Sr2PdCuAl4 [Amm2] | r²SCAN | average Bader volume of Sr: 20.7 Å^3 | average Bader volume of Pd: 33.8 Å^3 | average Bader volume of Cu: 27.2 Å^3 | average Bader volume of Al: 18.6 Å^3
rhombohedral NpRbSe2 [No. 166] | r²SCAN+rVV10 | average Bader volume of Rb: 28.6 Å^3 | average Bader volume of Np: 22.6 Å^3 | average Bader volume of Se: 38.5 Å^3
AgTeSeCl [P21/c] | r²SCAN+rVV10 | average Bader volume of Ag: 21.6 Å^3 | average Bader volume of Te: 29.6 Å^3 | average Bader volume of Se: 28.7 Å^3 | average Bader volume of Cl: 28.2 Å^3
monoclinic GeRhS3 [No. 12] | r²SCAN+rVV10 | average Bader volume of Rh: 15.8 Å^3 | average Bader volume of Ge: 13.0 Å^3 | average Bader volume of S: 23.8 Å^3
Cu2CoGa [F-43m] | r²SCAN | average Bader volume of Cu: 11.7 Å^3 | average Bader volume of Co: 11.9 Å^3 | average Bader volume of Ga: 12.5 Å^3
V6PtGa [Pm-3] | r²SCAN | average Bader volume of V: 11.6 Å^3 | average Bader volume of Pt: 22.4 Å^3 | average Bader volume of Ga: 17.4 Å^3
monoclinic Ca2Co3CuO12Sr2 [No. 6] | r²SCAN+U | average Bader volume of Sr: 14.6 Å^3 | average Bader volume of Ca: 11.4 Å^3 | average Bader volume of Cu: 7.3 Å^3 | average Bader volume of Co: 6.7 Å^3 | average Bader volume of O: 11.5 Å^3
monoclinic Ca2Na3Se6U [No. 12] | r²SCAN+rVV10 | average Bader volume of Na: 9.6 Å^3 | average Bader volume of Ca: 13.7 Å^3 | average Bader volume of U: 19.6 Å^3 | average Bader volume of Se: 38.4 Å^3
trigonal AtCl3Mn2 [No. 164] | r²SCAN+U+rVV10 | average Bader volume of Mn: 12.1 Å^3 | average Bader volume of At: 47.1 Å^3 | average Bader volume of Cl: 29.8 Å^3
Na3Mg2TaO6 [C2/m] | r²SCAN | average Bader volume of Na: 7.7 Å^3 | average Bader volume of Mg: 4.6 Å^3 | average Bader volume of Ta: 8.9 Å^3 | average Bader volume of O: 15.0 Å^3
tetragonal Au3Ba2In4Pd [No. 115] | r²SCAN | average Bader volume of Ba: 27.4 Å^3 | average Bader volume of Pd: 24.7 Å^3 | average Bader volume of Au: 29.7 Å^3 | average Bader volume of In: 22.8 Å^3
La6Bi3SbSe2 [C2/m] | r²SCAN+rVV10 | average Bader volume of La: 24.6 Å^3 | average Bader volume of Bi: 45.3 Å^3 | average Bader volume of Sb: 43.9 Å^3 | average Bader volume of Se: 36.0 Å^3